Simulation summary

When Br2IZr in Ama2 is calculated with r²SCAN+rVV10 shifted to the HSE06 gap, the absorption coefficient at 589 nm from direct transitions is 19 per μm. When Cs3Ba2NpS6 in C2/m is calculated with r²SCAN+rVV10 shifted to the HSE06 gap, the absorption coefficient at 589 nm from direct transitions is 0.56 per μm and the maximum theoretical PV efficiency for a 0.5-micrometer-thick absorber (direct absorption only) is 12.9 %. When AsAu2Fr in Cmcm is calculated with r²SCAN+rVV10 shifted to the HSE06 gap, the absorption coefficient at 589 nm from direct transitions is 12 per μm. When 6H-perovskite Ba3Ir2LiO9 is calculated with r²SCAN shifted to the HSE06 gap, the absorption coefficient at 589 nm from direct transitions is 2.9 per μm. We ran r²SCAN+rVV10 shifted to the HSE06 gap on HfRb2Se6U2 in C2/m and found that its absorption coefficient at 589 nm from direct transitions is 7.0 per μm. We ran r²SCAN+U+rVV10 shifted to the HSE06 gap on Cl6RbSnV in P312 and found that its absorption coefficient at 589 nm from direct transitions is 11 per μm. We ran r²SCAN+rVV10 shifted to the HSE06 gap on RbCuUTe3 in Cmcm and found that its absorption coefficient at 589 nm from direct transitions is 4.8 per μm. When AgBr6IRb in Imm2 is calculated with r²SCAN+rVV10 shifted to the HSE06 gap, the absorption coefficient at 589 nm from direct transitions is 5.6 per μm and the maximum theoretical PV efficiency for a 0.5-micrometer-thick absorber (direct absorption only) is 20.1 %. When Rb4Ru2OCl10 in I4/mmm is calculated with r²SCAN+rVV10 shifted to the HSE06 gap, the absorption coefficient at 589 nm from direct transitions is 50 per μm and the maximum theoretical PV efficiency for a 0.5-micrometer-thick absorber (direct absorption only) is 18.4 %. We ran r²SCAN+rVV10 shifted to the HSE06 gap on C4H12I5N in C2/c and found that its absorption coefficient at 589 nm from direct transitions is 24 per μm. We ran r²SCAN+rVV10 shifted to the HSE06 gap on BiOS2Y in P4/nmm and found that its absorption coefficient at 589 nm from direct transitions is 29 per μm. When Sr2Bi2O2Se3 in C2/m is calculated with r²SCAN shifted to the HSE06 gap with spin–orbit coupling, the absorption coefficient at 589 nm from direct transitions is 13 per μm. We ran r²SCAN shifted to the HSE06 gap on O10Os2Sr3 in C2/m and found that its absorption coefficient at 589 nm from direct transitions is 22 per μm. We ran r²SCAN+rVV10 shifted to the HSE06 gap on Cl8Na2SnTi in P2/m and found that its absorption coefficient at 589 nm from direct transitions is 4.6 per μm. When As2CsPRb in Fmmm is calculated with r²SCAN+rVV10 shifted to the HSE06 gap, the absorption coefficient at 589 nm from direct transitions is 41 per μm. We ran r²SCAN+rVV10 shifted to the HSE06 gap on CaRb2Se4Sn2 in C2/m and found that its absorption coefficient at 589 nm from direct transitions is 20 per μm.